Calculated properties

| compound | space group | system | functional | remark | result |
|---|---|---|---|---|---|
| Pt2Ag3 | R-3m, no. 166 | (0001) surface plane | the study of adsorption in BEEF-vdW (on RPBE's structures) | - | Bayesian error estimate for the CO adsorption energy (BEEF-vdW) 0.12 eV |
| Ag2HfTe3 | C2/m, no. 12 | - | r²SCAN+rVV10 | another defect is cheaper | lowest E_f (antisite pair) 1.43 eV |
| Bi4O4S3 | Amm2 | (100) surface | r2SCAN | - | non-dissociative H2O adsorption energy with the r2SCAN functional -0.65 eV |
| ZrTaN | P4/nmm, no. 129 | - | r²SCAN, for its lowest face | - | specific surface energy 1.77 J/m²; WF 2.88 eV |
| Nb2Se | C2/m, no. 12 | (001) surface plane | RPBE | - | Ead of H using RPBE -0.10 eV; DFT-RPBE OH adsorption energy -0.53 eV; RPBE adsorption energy of H relative to that of OH 0.43 eV |
| BiInTe | Pnma, no. 62 | - | the study of doping limits (r²SCAN, against HSE06's band edges) | - | n-type dopability limit below the conduction-band minimum (CBM) -0.12 eV; p-type Fermi-level pinning energy above the valence-band maximum -0.13 eV |
| Ru5Rh | Cm, no. 8 | - | PBEsol | - | cell volume per atom 13.3 Å³ per atom |
| Ca2GaPN4 | Pmn2_1, no. 31 | - | G0W0 with spin-orbit coupling | - | calculated energy gap 2.92 eV |
| Ba3Si4P6 | P2_1/m, no. 11 | - | r²SCAN+rVV10 | - | bulk modulus 58 GPa |
| SmRh4Sn6 | I-42m, no. 121 | - | r2SCAN | 4f moments left out | magnetization M 0.00 μB per atom |
| ZrGe16Si15S48 | P1, no. 1 | - | r²SCAN+rVV10 | - | crystallographic density Dx 2.84 g/cm3; signed distance to the hull of all other phases (positive above) 45 meV/atom; cohesion energy 4.20 eV atom⁻¹ |
| TiV | P21/m | - | r2SCAN | - | crystallographic density Dx 5.17 g/cm3; signed distance to the hull of all other phases (positive above) 50 meV/atom; cohesion energy 4.64 eV atom⁻¹; DOS at the Fermi level 1.07 per eV per atom |
| Y2IrGa3 | Cm, no. 8 | - | r²SCAN+rVV10 | - | cell volume per atom 19.5 Å³ per atom |
| HoCd | Pm-3m | (100) surface | r2SCAN | - | surface energy per unit area 1.28 J/m² |
| MgBeSn2As4 | I-4, no. 82 | - | r²SCAN+rVV10 | - | static permittivity εs in the screened Coulomb potential of a point charge 13.1 |
| Ca2GaReO6 | P2_1/c, no. 14 | - | r2SCAN | - | elongation of the equilibrium crystal shape 1.08; flatness of the Wulff construction 1.02; largest {hkl} Wulff area fraction 33 %; weighted surface energy of the Wulff shape 1.091 J/m²; formation energy at a particle size of 5 nm -2.371 eV atom⁻¹; equilibrium morphology sphericity 0.92 |
| L12 YAl3 | Pm-3m | - | r2SCAN | - | cell volume per atom 19.1 Å³ per atom |
| Li2PdO2 | Immm, no. 71 | (011) surface plane | r2SCAN | - | ionization potential (IP) 3.86 eV |
| TaCu2 | P6_3/mmc, no. 194 | - | r2SCAN | - | cell volume per atom 13.5 Å³ per atom |
| Na2HfTeO6 | R-3, no. 148 | - | HSE06 | - | calculated Eg (direct) 5.08 eV; crystallographic density Dx 6.27 g/cm3; signed distance to the hull of all other phases (positive above) -21 meV/atom |
| ordered Hg0.25Zn0.75Se | P-43m, no. 215 | - | r2SCAN | - | magnetization M 0.00 μB per atom |
| CrTa11N12 | R32, no. 155 | - | PBEsol | the magnetic order is undecided | site magnetic moment (max.) 0.14 μB; saturation magnetization 0.01 T; unsigned degree of spin polarisation at EF 21 %; energy of the lowest non-ferromagnetic order relative to the ferromagnetic state 0.0 meV per magnetic atom |
| ScRh3Sn2 | P-3m1, no. 164 | - | r2SCAN | - | magnetization M 0.00 μB per atom |
| CoCu3Al4 | Im-3m, no. 229 | (211) surface plane, treated as non-magnetic | r2SCAN | - | WF 4.61 eV |
| YAgTe2 | P-42_1m, no. 113 | (001) surface plane | r²SCAN+rVV10 | - | surface energy per unit area 0.51 J/m² |
| Cu2V6O15 | P-1 | - | r2SCAN | the magnetic order is undecided | magnetization M 0.03 μB per atom |
| Cs4BaI6 | R-3c, no. 167 | - | G₀W₀@r²SCAN, before the exciton | - | calculated Eg (G0W0, no excitonic correction) 6.34 eV |
| perovskite NdLuO3 | - | - | derived from a search for surface states (r²SCAN) | may differ on a face or cut of like energy; 4f levels left out | semilocal Eg(surface)/Eg(bulk) 68 % |
| Li2Ag4In3 | C2/m, no. 12 | - | r2SCAN | - | ΔEf -0.18 eV atom⁻¹ |
| Ag2HgSnTe2S2 | P1, no. 1 | treated as non-magnetic | r²SCAN+rVV10 | - | crystallographic density Dx 6.34 g/cm3; cohesion energy 2.91 eV atom⁻¹ |
| Sr2Si3 | P2_1/m, no. 11 | - | r2SCAN | - | ΔEf -0.46 eV atom⁻¹ |
| CuHgInTe3 | Cm | - | derived from HSE06, and from the study of doping limits (r²SCAN+rVV10, against HSE06's band edges) | - | energy difference between the n-type and p-type doping limits 0.46 eV |